HSE06 gives S substituting for C neighboring O at an interstitial site in 4H-silicon carbide (P63mc, no. 186) (4H polytype, charge +1, spin 1/2, on the quasi-cubic site of C, about C1 symmetry, nucleus: Si with 4 C at 1.80 to 1.89 Å, 1.8 Å from the atom with the most spin) (remark: this charge is never the stable one; the isotropic part lacks core polarization) a Si-29 contact hyperfine constant of 29.7 MHz and an anisotropic part b of the silicon-29 hyperfine interaction (where A∥ = a + 2b) of -1.86 MHz.